With BEEF-vdW, we obtain for a (11-20)-oriented surface of ordered Cd0.5Hg0.5S0.5Se0.5 (space group P3m1) (10.6 Å thick film) an electron affinity of 4.8 eV.

Calculations on the (001) surface of Y2C (space group Fd-3m) (7.7 Å film) with LDA yield a density of states within about 0.2 eV of the Fermi level of 0.797 states/eV per atom.